reaction 2 Ni(tmeda)Cl2(g) + SiHCl3(g) + 3 H2(g) → Ni2Si(s) + 2 tmeda(g) + 7 HCl(g), tmeda: tetramethylethylenediamine / RPBE//rev-vdW-DF2 (remark: this method missed its lab check, putting depositions too far uphill) / electronic energy of reaction 1.23 eV / Gibbs free energy change at 200 °C for gaseous reactants and products each at 1 bar -1.44 eV / Gibbs free energy change at 300 °C for gaseous reactants and products each at 1 bar -1.95 eV / Gibbs free energy change at 400 °C for gaseous reactants and products each at 1 bar -2.46 eV
H interstitial in 3:1:2 (In:Ga:Zn) amorphous In-Ga-Zn oxide, charge -1, with H bonded to In at 1.70 Å, Ga at 1.88 Å, and 2.11 Å from the nearest O / r²SCAN (remark: a learned potential made the glass; this method's wavenumbers just missed their lab check) / highest harmonic vibrational frequency of H 1933 cm-1 / q_Bader(H) -0.35 e
aluminum in Fm-3m, no. 225, in shear on (110) along [1-10], other stresses relaxed / RPBE (remark: past the first instability in r2SCAN) / true shear stress τ at γ = 21% 5.00 GPa / true shear stress τ at γ = 22.8% 4.94 GPa / true shear stress τ at γ = 24.5% 4.40 GPa
cobalt in P6_3/mmc, no. 194, (0001) cleavage through a layer of substitutional P on Co sites, 4.78 P per nm² or 1 per 4 primitive cells of the plane, neutral cell, cut between atomic planes 1.98 Å apart, with P on the relaxed surface after cleaving / GGA-PBEsol / work function (of the face with P) 4.75 eV
Si(100)-p(2×2) + 1.7 H/nm², adsorbed on the bare buckled-dimer surface, 1.18 nm² cell / r²SCAN+rVV10 / avg. Bader partial charge prior to modification, surface Si binding 1 added H -0.02 e / ⟨q_Bader⟩ after modification, surface Si coordinated by 1 added H 0.72 e / average initial length of the Si–Si back bonds left unbroken by the modification, for surface Si atoms that bond to 1 added H 2.352 angstrom / d_bb(Si–Si), mean over intact back bonds, after modification, surface Si bonded to 1 added H 2.375 angstrom
amorphous InGaZnO_x (In/Ga/Zn molar ratio 2/3/1), O atom (bonded to 1 In and 2 Ga; 2.62 Å from the defect) at interstitial H (charge -1; as H on metal; nearest metals Ga at 1.6 Å, Zn at 1.7 Å, Ga at 2.5 Å, Ga at 3.0 Å and In at 3.0 Å) / HSE06 on r²SCAN geometries (remark: such values missed their lab check; a learned potential made the glass; usually not the lowest form at this charge; includes a lasting rearrangement of the glass) / ¹⁷O quadrupole coupling C_Q (eQV_zz/h) 3.79 MHz
gas-phase reaction HfCpCl3 + cyclo[OSiH2OSiH2OSiH2OSiH2] → Hf(OSiH2OSiH2OSiH2OSiH2Cl)CpCl2, second reactant: a molecular model of a siloxane ring of four Si; surface modeled: silica / ωB97X-D3(BJ) / Hirshfeld atomic charge q(Hf) in the product 0.64 e / net atomic charge on the product's reaction-site Si from Hirshfeld population analysis 0.43 e
rearranged form of amorphous SiO2 with OH, recoil ejection of O from the surface, kick along the outward normal to the O atom, which has 2 O-Si bonds to the surface and lies 1.59 Å below the highest atom, 1.45 nm² cell at 0 K, one trajectory after a recoil of 12.58 eV / r²SCAN molecular dynamics (remark: a learned potential made the glass) / O restoring force (t = 4.5 fs) 6.50 eV/Å / O restoring force (t = 9.73 fs) 7.38 eV/Å / O restoring force (t = 15.32 fs) 4.39 eV/Å / O restoring force (t = 23.79 fs) 1.74 eV/Å / O restoring force (t = 32.79 fs) 1.17 eV/Å / O restoring force (t = 44.79 fs) 0.49 eV/Å